DFT results

Compound & Space group & Method & Result \\
\hline
monoclinic ZnAl4O7 & C2/c, #15 & r2SCAN & root-mean-square displacement of Zn along one axis at 298 K 0.083 Å; root-mean-square displacement of Al along one axis at 298 K 0.071 Å; root-mean-square displacement of O along one axis at 298 K 0.083 Å \\
orthorhombic PrScO3 & - & r2SCAN & root-mean-square displacement of Pr along one axis at 298 K 0.070 Å; root-mean-square displacement of Sc along one axis at 298 K 0.061 Å; root-mean-square displacement of O along one axis at 298 K 0.080 Å \\
Ca5(PO4)3F & P63/m & r2SCAN & root-mean-square displacement of Ca along one axis at 298 K 0.089 Å; root-mean-square displacement of P along one axis at 298 K 0.070 Å; root-mean-square displacement of O along one axis at 298 K 0.108 Å; root-mean-square displacement of F along one axis at 298 K 0.134 Å \\
FeNi5 & Cmmm & r2SCAN & root-mean-square displacement of Fe along one axis at 298 K 0.064 Å; root-mean-square displacement of Ni along one axis at 298 K 0.064 Å \\
hexagonal Ba3Al5 & P6_3/mmc, #194 & r2SCAN & root-mean-square displacement of Ba along one axis at 298 K 0.138 Å; root-mean-square displacement of Al along one axis at 298 K 0.121 Å \\
rhombohedral BaZr(BO3)2 & R-3c, #167 & r2SCAN & root-mean-square displacement of Ba along one axis at 298 K 0.101 Å; root-mean-square displacement of Zr along one axis at 298 K 0.076 Å; root-mean-square displacement of B along one axis at 298 K 0.086 Å; root-mean-square displacement of O along one axis at 298 K 0.113 Å \\
hexagonal Ta3S4 & P6_3/m, #176 & r2SCAN & root-mean-square displacement of Ta along one axis at 298 K 0.064 Å; root-mean-square displacement of S along one axis at 298 K 0.071 Å \\
tetragonal CaAu2F8 & P4/mcc, #124 & r2SCAN & root-mean-square displacement of Ca along one axis at 298 K 0.106 Å; root-mean-square displacement of Au along one axis at 298 K 0.107 Å; root-mean-square displacement of F along one axis at 298 K 0.149 Å \\